According to r2SCAN, orthorhombic ScPd2Ge [Cmcm] has a volume-specific absorption cross-section σ_abs/V of a small sphere in H₂O (400–700 nm) of 15 μm²/μm³ and a volume-specific absorption cross-section σ_abs/V of a small sphere in H₂O (700–1350 nm) of 5.9 μm²/μm³.
At the r2SCAN level, orthorhombic ordered Zr0.5Ti0.5Pd2 [Cmcm] shows a volume-specific absorption cross-section σ_abs/V of a small sphere in H₂O (400–700 nm) of 10 μm²/μm³ and a volume-specific absorption cross-section σ_abs/V of a small sphere in H₂O (700–1350 nm) of 5.0 μm²/μm³.
According to r2SCAN, orthorhombic AgInGa [Pmmm] has a volume-specific absorption cross-section σ_abs/V of a small sphere in H₂O (400–700 nm) of 10 μm²/μm³ and a volume-specific absorption cross-section σ_abs/V of a small sphere in H₂O (700–1350 nm) of 2.9 μm²/μm³.
According to r2SCAN, orthorhombic Pd6Au5As [Immm] has a volume-specific absorption cross-section σ_abs/V of a small sphere in H₂O (400–700 nm) of 20 μm²/μm³ and a volume-specific absorption cross-section σ_abs/V of a small sphere in H₂O (700–1350 nm) of 4.5 μm²/μm³.
According to r2SCAN, orthorhombic Sr2Ni2Cu [Immm] has a volume-specific absorption cross-section σ_abs/V of a small sphere in H₂O (400–700 nm) of 20 μm²/μm³ and a volume-specific absorption cross-section σ_abs/V of a small sphere in H₂O (700–1350 nm) of 6.4 μm²/μm³.
According to r2SCAN, monoclinic Pd2InSi [P2_1/c] has a volume-specific absorption cross-section σ_abs/V of a small sphere in H₂O (400–700 nm) of 15 μm²/μm³ and a volume-specific absorption cross-section σ_abs/V of a small sphere in H₂O (700–1350 nm) of 5.0 μm²/μm³.
According to r2SCAN+U, tetragonal Sr2CuRuO6 [I4/m] has a volume-specific absorption cross-section σ_abs/V of a small sphere in H₂O (400–700 nm) of 16 μm²/μm³ and a volume-specific absorption cross-section σ_abs/V of a small sphere in H₂O (700–1350 nm) of 3.6 μm²/μm³.
According to r2SCAN+rVV10, tetragonal Ba10As4O3 [I4/mmm] has a volume-specific absorption cross-section σ_abs/V of a small sphere in H₂O (400–700 nm) of 8.3 μm²/μm³ and a volume-specific absorption cross-section σ_abs/V of a small sphere in H₂O (700–1350 nm) of 13 μm²/μm³.
At the r2SCAN level, cubic Hf3ZrCN3 [Pm-3m] shows a volume-specific absorption cross-section σ_abs/V of a small sphere in H₂O (400–700 nm) of 51 μm²/μm³ and a volume-specific absorption cross-section σ_abs/V of a small sphere in H₂O (700–1350 nm) of 1.5 μm²/μm³.
At the r2SCAN level, hexagonal LuPtP [P-6m2] shows a volume-specific absorption cross-section σ_abs/V of a small sphere in H₂O (400–700 nm) of 18 μm²/μm³ and a volume-specific absorption cross-section σ_abs/V of a small sphere in H₂O (700–1350 nm) of 9.7 μm²/μm³.
According to r2SCAN, Pt2Cu3Au3 [Immm] has a volume-specific absorption cross-section σ_abs/V of a small sphere in H₂O (400–700 nm) of 21 μm²/μm³ and a volume-specific absorption cross-section σ_abs/V of a small sphere in H₂O (700–1350 nm) of 4.1 μm²/μm³.
At the r2SCAN level, trigonal Ag2ScZr2S6 [P-31m] shows a volume-specific absorption cross-section σ_abs/V of a small sphere in H₂O (400–700 nm) of 8.7 μm²/μm³ and a volume-specific absorption cross-section σ_abs/V of a small sphere in H₂O (700–1350 nm) of 1.9 μm²/μm³.
According to r2SCAN, hexagonal La3Pd2AgIn3 [P-62m] has a volume-specific absorption cross-section σ_abs/V of a small sphere in H₂O (400–700 nm) of 18 μm²/μm³ and a volume-specific absorption cross-section σ_abs/V of a small sphere in H₂O (700–1350 nm) of 4.9 μm²/μm³.
At the r2SCAN level, rhombohedral Pd3Au2In2 [R-3m] shows a volume-specific absorption cross-section σ_abs/V of a small sphere in H₂O (400–700 nm) of 27 μm²/μm³ and a volume-specific absorption cross-section σ_abs/V of a small sphere in H₂O (700–1350 nm) of 3.8 μm²/μm³.
At the r2SCAN+rVV10 level, Sr2SnBiN [P4/mmm] shows a volume-specific absorption cross-section σ_abs/V of a small sphere in H₂O (400–700 nm) of 27 μm²/μm³ and a volume-specific absorption cross-section σ_abs/V of a small sphere in H₂O (700–1350 nm) of 6.8 μm²/μm³.
At the r2SCAN level, monoclinic AsTeO5 [C2/c] shows a volume-specific absorption cross-section σ_abs/V of a small sphere in H₂O (400–700 nm) of 2.1 μm²/μm³ and a volume-specific absorption cross-section σ_abs/V of a small sphere in H₂O (700–1350 nm) of 15 μm²/μm³.
At the r2SCAN level, cubic Ti4Co7Ge6 [Im-3m] shows a volume-specific absorption cross-section σ_abs/V of a small sphere in H₂O (400–700 nm) of 11 μm²/μm³ and a volume-specific absorption cross-section σ_abs/V of a small sphere in H₂O (700–1350 nm) of 2.8 μm²/μm³.
At the r2SCAN level, TaNi6Sn [P4/mmm] shows a volume-specific absorption cross-section σ_abs/V of a small sphere in H₂O (400–700 nm) of 12 μm²/μm³ and a volume-specific absorption cross-section σ_abs/V of a small sphere in H₂O (700–1350 nm) of 2.7 μm²/μm³.
According to r2SCAN, tetragonal ordered Mg0.5Zn1.5Hf [P4/mmm] has a volume-specific absorption cross-section σ_abs/V of a small sphere in H₂O (400–700 nm) of 15 μm²/μm³ and a volume-specific absorption cross-section σ_abs/V of a small sphere in H₂O (700–1350 nm) of 5.9 μm²/μm³.
According to r2SCAN, orthorhombic Hf2Pd2Au [Cmcm] has a volume-specific absorption cross-section σ_abs/V of a small sphere in H₂O (400–700 nm) of 14 μm²/μm³ and a volume-specific absorption cross-section σ_abs/V of a small sphere in H₂O (700–1350 nm) of 8.5 μm²/μm³.
At the r2SCAN level, tetragonal SrLaGe4 [I-4m2] shows a volume-specific absorption cross-section σ_abs/V of a small sphere in H₂O (400–700 nm) of 16 μm²/μm³ and a volume-specific absorption cross-section σ_abs/V of a small sphere in H₂O (700–1350 nm) of 5.0 μm²/μm³.
According to r2SCAN, Sc6GaAs2Se3 [C2/m] has a volume-specific absorption cross-section σ_abs/V of a small sphere in H₂O (400–700 nm) of 17 μm²/μm³ and a volume-specific absorption cross-section σ_abs/V of a small sphere in H₂O (700–1350 nm) of 9.1 μm²/μm³.
According to r2SCAN, tetragonal Sr2Pt4CuAs3 [P-4m2] has a volume-specific absorption cross-section σ_abs/V of a small sphere in H₂O (400–700 nm) of 20 μm²/μm³ and a volume-specific absorption cross-section σ_abs/V of a small sphere in H₂O (700–1350 nm) of 8.6 μm²/μm³.
At the r2SCAN level, tetragonal La2MgRh4As3 [P-4m2] shows a volume-specific absorption cross-section σ_abs/V of a small sphere in H₂O (400–700 nm) of 14 μm²/μm³ and a volume-specific absorption cross-section σ_abs/V of a small sphere in H₂O (700–1350 nm) of 6.7 μm²/μm³.